DFT results

r2SCAN+rVV10 predicts that a surface Cu atom (bonded to H and 9 Cu; level with the adsorbate-free surface's top heavy atom; one of 3 alike) beside the adsorbed product of the step NH3 → NH2* + H* (NH3 dissociates at a bond to H) on clean Cu(111) surface (surface coverage 1.14 nm⁻²) (remark: the product may have lower forms) has a d(Cu–H) of 1.74 Å, a smallest bonded Cu–Cu distance of 2.47 Å and an upper end of the Cu–Cu bond-length range of 2.57 Å.